Simulation summary

KSeS7 (Cm) was studied in rVV10, where its mean distance d_avg of the 6 nearest atoms from the K site equals 3.199 Å. Within HSE06, CuPtRhTa (#216) is found to have a minimum optical phonon frequency ω_min at the Γ point (imaginary modes negative) of 134.6 cm-1. S2Se4Ti3 (#164) (lattice parameters set to Ge3S2Se4 values) was studied in LDA (VWN), where its near-Fermi-level density of states (DOS, window half-width ≈ 0.2 eV) equals 0.301 states/eV per atom. Within LDA, AgCu4Pt4Ti (#47) (pressurized to 20 GPa) is found to have a near-Fermi-level density of states (DOS, window half-width ≈ 0.2 eV) of 0.479 states/eV per atom. HfIn3Ti6V2 (#65) was studied in PBEsol+DMFT, where its largest screened d-shell local moment in the paramagnetic phase equals 0.545 Bohr magnetons, its max. instantaneous d moment equals 1.955 Bohr magnetons and its quasiparticle mass enhancement equals 1.276. Ni5V (#2) was studied in GGA-PBEsol, where its volume per atom equals 10.6 A^3/atom. HgPbS2 (#115) (pressurized to 2 GPa) was studied in HSE06, where its minimum optical phonon frequency ω_min at the Γ point (imaginary modes negative) equals 10.55 cm-1. Within r²SCAN, Ba2O4Sn (#70) is found to have a minimum optical phonon frequency ω_min at the Γ point (imaginary modes negative) of 44.84 cm-1, a mean clamped-ion dielectric constant of 3.372 and a n_avg (long-wavelength limit, mean over directions) of 1.836. Cl6In2MgPb (#146) was studied in WC (remark: doubtful), where its CBM effective mass equals 0.65 m₀. Within GGA-PBEsol, AlAuTi (#71) is found to have a near-Fermi-level density of states (DOS, window half-width ≈ 0.2 eV) of 0.855 states/eV per atom and a relative energy vs. the F-43m polymorph of -55.29 meV per atom. F2NbS2 (#2) (pressurized to 4 GPa) was studied in r²SCAN, where its calculated VBM–CBM gap equals 1.73 eV. Mo4Nb3W2 (#164) was studied in MACE-MPA-0 (machine-learned potential), where its volume per atom equals 16.5 A^3/atom. Within HSE06, KO3Ta (#38) is found to have a calculated VBM–CBM gap of 3.52 eV. Experimentally, KO3Ta (Pm-3m) has a band gap of 3.5 eV (n-type). AuLi2NaO (#123) was studied in GGA-PBEsol, where its minimum optical phonon frequency ω_min at the Γ point (imaginary modes negative) equals 54.48 cm-1. LaRu (P63/mmc) was studied in HSE06, where its average band velocity magnitude at E_F equals 7.800 10⁵ m/s, its Voigt–Reuss–Hill shear modulus equals 26.32 GPa, its VRH-averaged elastic modulus E equals 72.07 GPa, its elastic stiffness coefficient c11 equals 116.8 GPa, its elastic stiffness coefficient c12 equals 74.35 GPa and its elastic stiffness coefficient c13 equals 58.03 GPa. Br3HgLi (#12) (-0.5% biaxial strain parallel to (001)) was studied in rVV10, where its minimum optical phonon frequency ω_min at the Γ point (imaginary modes negative) equals 14.16 cm-1. Within SevenNet-0 (machine-learned potential), AlCu2 (#139) is found to have a ΔH_f of -0.22 eV atom⁻¹. Experiment gives AlCu2 (γ) a formation enthalpy of -68.9 kJ/mol, or -0.238 eV/atom. Within r²SCAN, Mg2PdO4 (Cmmm) is found to have a calculated direct gap E_g,dir of 1.941 eV. Within mBJ, Cs2HgSnTe4 (#121) is found to have a directionally averaged hole effective mass (harmonic mean) of 0.661 m₀. Within AM05, Au3Y4Zn (#123) is found to have a near-Fermi-level density of states (DOS, window half-width ≈ 0.2 eV) of 0.651 states/eV per atom. O6PdPtSr2 (#149) was studied in LDA (remark: doubtful: it includes the strain energy of another functional's geometry), where its energy of mixing ΔE_mix (reference states: SrPdO3 and SrPtO3, both in space group P6322) equals -1.402 meV per atom. ordered Sn0.125Ge0.125Si0.75 (#146) was studied in GGA-PBEsol, where its a equals 9.716 Å, its lattice constant c equals 5.784 Å, its mass per unit volume equals 3.791 g/cm³ and its average distance from each atom to its closest neighbor equals 2.386 Å. ordered IrPTe0.25S0.75 (#146) was studied in GGA-PBEsol, where its CBM effective mass equals 0.53 m₀. Within PET-OMat-S (machine-learned potential), AsMo (#194) is found to have a volume per atom of 16.3 A^3/atom.